Computed values

Task: estimate the r²SCAN+rVV10 result for tetragonal P42/nmc Hf₀.₅Zr₀.₅O₂ with Sc substituting 6.25% of the cation sites and charge-compensating vacancies on 1.56% of the O sites (clamped to the polar phase's (111) plane at -3% biaxial strain, in its own lowest orientation, one quasi-random Hf15Zr15Sc2O63 cell) (remark: not checked against measurements; the tetragonal cell is distorted, and is tetragonal only on average).
Answer: shortest cell edge in the pseudocubic setting 5.110 Å, second-longest pseudocubic lattice parameter 5.117 Å and pseudocubic long-axis length 5.246 Å

Q: What does r2SCAN give for a Ga atom (bonded to 4 O at 1.84 to 1.86 Å) in amorphous In-Ga-Zn-O (In:Ga:Zn = 1:3:2) (defect-free, quenched sample 4) (remark: such values missed their lab check; a learned potential made the glass)?
A: The ⁷¹Ga quadrupole coupling C_Q (eQV_zz/h) is 7.1 MHz and the quadrupolar asymmetry parameter η_Q is 0.87.

Q: What does r²SCAN ΔSCF on r²SCAN+rVV10 geometries give for a surface Ru atom (bonded to 6 Al and 4 Ru, and to 2 C and Ru of the adsorbate; 0.3 Å above the adsorbate-free surface's top heavy atom) beside reacted RuCp2 (split into C10H9Ru (on Al and Ru) and H (on Ru)) on clean (110)-oriented RuAl surface (coverage 1.00 per nm²) (remark: its lab check passed, but had no case like this; other products may be lower)?
A: The Ru 3d5/2 binding energy shift relative to the substrate peak is 0.46 eV, the initial-state term of ΔE_B(Ru 3d5/2) relative to the substrate line is 0.46 eV and the ΔBE_final(Ru 3d5/2) vs. substrate peak is 0.00 eV.

Q: What does transition-state theory on r²SCAN+rVV10 give for the reaction O-[C4H12NSi]* + MoCl5 → O-MoCl4* + [C4H12NSi]Cl at a full inhibitor layer of bis(dimethylamino)dimethylsilane (bound by SiMe2(NMe2)2 + H* → SiC4H12N* + C2H7N; 2.1 per nm²) on amorphous SiO₂ with 4.1 OH/nm² (1.45 nm² cell, gas at 10 Pa) (remark: not checked against measurements; one patch of a glass that a learned potential made; the slab has a lower form; with estimated vibrations)?
A: The log10(r_net / s⁻¹) per site at 250 °C, competing reactions neglected is -16.2, the log10(r_net / s⁻¹) per site at 400 °C, competing reactions neglected is -12.9 and the log10(r_net / s⁻¹) per site at 550 °C, competing reactions neglected is -10.7.

Task: estimate the PBEsol result for Sr-substituted polar orthorhombic HfO₂ with Sr on 3.12% of cation sites and 1.56% of the O sites vacant to compensate it ((001) film at -3% biaxial strain, one quasi-random Hf31SrO63 cell, single domain, axis 1 the long one and 3 along the polarization as counted from fluorite) (remark: not checked against measurements).
Answer: stiffness matrix element C44 93 GPa, stiffness matrix element C55 99 GPa and stiffness matrix element C66 141 GPa

Task: estimate the r²SCAN on r²SCAN+rVV10 geometries result for the adsorbed product of the step MoCl3* → MoCl2* + Cl* (earlier: MoCl5 dissociates at its bond to Cl, then the fragment gives Cl to the face) on pristine tungsten (110) substrate (coverage 0.88 per nm²) (remark: one Cl had left the Mo atom beforehand, which the equation doesn't show; the product may have lower forms).
Answer: work function after adsorption 4.16 eV

Task: estimate the HSE06 result for C on Se's site beside a vacancy of Se across the layer in free-standing monolayer 2H-WSe2 (remark: such values missed their lab check).
Answer: (1+/0) level relative to the valence band maximum -0.23 eV, donor ionization energy (1+/0) 2.30 eV, position of the +1/0 defect transition level relative to E_vac -5.70 eV, acceptor ionization energy (0/1−) 1.65 eV, (0/1−) level's depth below the conduction band minimum 0.43 eV and position of the 0/-1 defect transition level relative to E_vac -3.83 eV

Q: What does HSE06 ΔSCF on r²SCAN+rVV10 geometries give for a surface Si atom (bonded to 3 Si, and to Cl of the adsorbate; 0.6 Å below the adsorbate-free surface's top heavy atom) beside intact adsorbed SiMe2Cl2 on Si(100)-p(2×2) (clean, buckled dimers) (coverage 0.85 per nm²) (remark: its lab check passed, but had no case like this; at best metastable, as a reacted form is lower)?
A: The E_B(Si 2p3/2) (adsorbate-free surface E_vac = 0, calibrated to one experimental line) is 105.19 eV and the Si 2p3/2 binding energy shift relative to the substrate peak is 0.89 eV.

Q: What does transition-state theory on r²SCAN+rVV10 give for the reaction N (adatom) + Si (top layer) → N (top layer) + Si (adatom) (an adatom's exchange into the top layer) on biaxially strained (+1.5%) clean Si(001)-(2×1) (2.44 nm² cell) (remark: not checked against measurements; its electronic state is in doubt)?
A: The base-10 logarithm of the barrier-crossing rate constant in s⁻¹ at 400 °C is 3.9, the base-10 logarithm of the barrier-crossing rate constant in s⁻¹ at 600 °C is 6.0, the base-10 logarithm of the barrier-crossing rate constant in s⁻¹ at 800 °C is 7.3 and the base-10 logarithm of the barrier-crossing rate constant in s⁻¹ at 1000 °C is 8.2.

Task: estimate the rev-vdW-DF2 result for the surface reaction SiF(CH₃)₂_ads → SiFCH₃_ads + CH₃_ads over Ir(111) (remark: not checked against measurements).
Answer: ΔE_rxn (species adsorbed separately) -0.47 eV

Task: estimate the ωB97X-D3(BJ) result for gaseous Ge(SH)2 (name: bis(sulfanyl)germanium).
Answer: ZPE 0.538 eV, lowest harmonic frequency 151 cm-1 and largest harmonic wavenumber 2752 cm-1

Task: estimate the r²SCAN with spin–orbit coupling + Boltzmann transport with a constant relaxation time result for YAlGe in Cmcm (r2SCAN structure, axes a < c < b) (remark: the same calculation in r2SCAN missed its lab check on Hall coefficients for a constant mean free path; a component's sign depends on the scattering that is assumed; so anisotropic that a polycrystal's value can lie far from the mean).
Answer: weak-field ordinary Hall coefficient at 295 K with the magnetic field along the a axis -1.04 ×10⁻¹⁰ m³/C, ordinary R_H at 295 K (H ∥ b, low-field limit, negative if electron-like) -3.86 ×10⁻¹⁰ m³/C, normal Hall coefficient at 295 K in a weak magnetic field parallel to c (negative for n-type conduction) 7.01 ×10⁻¹⁰ m³/C and directionally averaged low-field Hall coefficient R_0 at T = 295 K 0.704 ×10⁻¹⁰ m³/C

Task: estimate the DD-PBE0 result for substitutional H on an O site (H_O) in low-density amorphous InGaZnO₄ (5.53 g/cm³) (mean over sites, Fermi level at the conduction band minimum, against ½O2 and ½H2) (remark: a learned potential made the glass; not checked against measurements; some of its traps are shallow in r2SCAN, and may ionise in a larger cell).
Answer: formation energy at charge -1 3.62 eV

Task: estimate the r²SCAN ΔSCF result for fluorine in an interstitial position in monoclinic ZrO₂ in P2₁/c (charge -1, atom: O with 3 Zr at 2.07 to 2.14 Å, 1 F at 2.28 Å and 2 O at 2.48 to 2.65 Å, 2.3 Å from the defect) (remark: such values missed their lab check).
Answer: O 1s binding energy shift with respect to the corresponding site in the pristine bulk -0.53 eV, O 1s XPS chemical shift vs. the mean of all oxygen sites in the defect-free crystal -0.76 eV, O 1s BE shift due to initial-state effects, relative to the same lattice site in the pristine bulk -0.49 eV and final-state contribution to the O 1s core-level shift relative to the same site in the perfect crystal -0.04 eV

Q: What does r2SCAN give for TiSi₂ in Fddd (C54 structure, axes b < a < c, in uniaxial strain normal to (100), lateral lattice held)?
A: The d(Ti–Si) of the most stretched bond at tensile strain ε = 0% is 2.778 Å, the d(Ti–Si) of the most stretched bond at tensile strain ε = 1.2% is 2.813 Å, the d(Ti–Si) of the most stretched bond at tensile strain ε = 3% is 2.866 Å, the d(Ti–Si) of the most stretched bond at tensile strain ε = 6% is 2.959 Å, the d(Ti–Si) of the most stretched bond at tensile strain ε = 9% is 3.058 Å and the d(Ti–Si) of the most stretched bond at tensile strain ε = 10.5% is 3.115 Å.

Task: estimate the ωB97M-V//ωB97X-D3(BJ) result for the gas-phase ion-pair formation e⁻ + SnEtCl3 → SnCl3⁻ + C2H5⁺ + e⁻ (remark: not checked against measurements).
Answer: thermodynamic threshold energy at 0 K 6.68 eV

Q: What does ωB97M-V//ωB97X-D3(BJ) give for the gas-phase dissociative electron attachment e⁻ + ZnMe(SiMe3) → ZnMe⁻ + SiMe3 (remark: not checked against measurements)?
A: The thermodynamic threshold energy at 0 K is 2.16 eV.

Task: estimate the ωB97X-D3(BJ) result for gaseous SiH3(SMe)⁺ (doublet, cation of: (methanethiolato)silane).
Answer: centre-to-ligand Si–H distance 1.468 Å, Si–S distance 2.242 Å, min ∠H-Si-H 115 deg, largest angle subtended at Si by two H atoms 116 deg, smallest angle subtended at silicon by its hydrogen and sulfur neighbours 101 deg and maximum H–Si–S valence angle 103 deg

Q: What does r²SCAN+rVV10 give for one Na atom on free-standing monolayer 1T-PtSe2 with one Pt vacancy (remark: this method missed its lab check)?
A: The saddle-point energy for permeation relative to the free atom is -1.61 eV, the saddle-point energy for Na permeation through the sheet, relative to bulk Na is -0.48 eV and the transition-state energy for passing through the sheet, relative to an adatom on the pristine sheet is 0.10 eV.

Q: What does HSE06 on r²SCAN geometries give for an O atom (bonded to 4 Ga at 1.97 to 2.12 Å) in amorphous In-Ga-Zn-O (In:Ga:Zn = 1:4:1) (defect-free, quenched sample 2) (remark: such values missed their lab check; a learned potential made the glass)?
A: The nuclear quadrupole coupling constant C_Q of ¹⁷O is 4.16 MHz.

Q: What does TASK on r²SCAN geometries give for Si₃Ge:Te (P-4m2, [Te] = 7.5×10²⁰ cm⁻³, 2.08% of Si sites) (ordered alloy, periodic array of neutral dopants, site beside 2 Si and 2 Ge, at the undoped r2SCAN lattice, site symmetry mm2, no spin-orbit coupling) (remark: the same calculation in HSE06 missed its lab check; another form is close in energy, and other methods may prefer it)?
A: The computed change in E_g with doping (host-like valence edge to host-like conduction edge) is -0.015 eV.

Task: estimate the a collision-limit estimate on CCSD(T)//PBE0-D3(BJ) result for the gas-phase reaction AlHEt2 → AlEt2 + H (remark: not checked against measurements).
Answer: log10(k∞,max/s⁻¹) at 200 °C -23.0, log10(k∞,max/s⁻¹) at 300 °C -16.1 and log10(k∞,max/s⁻¹) at 400 °C -11.3

Q: What does PBE0-D3(BJ) give for the gas-phase reaction WO2HF → WO2 + HF (remark: not checked against measurements; the saddle lies below the separated products)?
A: The one-step enthalpy of the transition state relative to the reactants at 298 K is 322.9 kJ/mol and the one-step entropy change on activation at 298 K and 1 bar is 9 J/(mol K).

Task: estimate the RPBE//rev-vdW-DF2 result for CHNH* dissociation to CNH* + H* on Si-terminated RhSi(011), a MnP-type structure indexed with b < a < c (remark: not checked against measurements).
Answer: ΔE_rxn (species adsorbed separately) 0.61 eV